DFT results

* amorphous SiO₂ with 4.1 OH/nm², those unreacted O-H bonds that were held in place (1 per cell) around the step O-H* + O-HfBr3* → (O)2HfBr2* + HBr (earlier: HfBr4 binds at O-H and loses Br as HBr), lateral cell size 1.5 nm²: finite-field PBEsol (remark: not checked against measurements; one small patch, and a learned potential made the glass; the product may have lower forms; each bond is taken as a local mode) ΣI_IR of their stretches (after the step, E ∥ surface normal) 1 km/mol
* amorphous In-Ga-Zn oxide (In:Ga:Zn = 5:1:6), O atom (bonded to 1 In and 3 Zn; 3.89 Å from the defect) at interstitial H (charge +1; as a hydroxyl; nearest metals Zn at 2.5 Å, Zn at 2.5 Å, Zn at 2.5 Å, Zn at 2.6 Å and Zn at 2.8 Å): DFT (r2SCAN) (remark: such values missed their lab check; a learned potential made the glass; includes a lasting rearrangement of the glass) ¹⁷O quadrupole coupling C_Q (eQV_zz/h) -2.56 MHz, electric field gradient asymmetry parameter 0.84